- low-density non-crystalline InGaZnO$_4$ (mass density 4.75 g/cm³), O atom (bonded to 1 In and 2 Ga; 2.89 Å from the defect) at interstitial H (charge -1; as H on metal; nearest metals Ga at 1.6 Å, Ga at 2.0 Å, Ga at 2.8 Å, Zn at 3.3 Å and In at 3.4 Å): r2SCAN meta-GGA (remark: such values missed their lab check; a learned potential made the glass; usually not the lowest form at this charge) C_Q (e²qQ/h) of ¹⁷O 4.81 MHz, quadrupolar asymmetry parameter η$_Q$ 0.31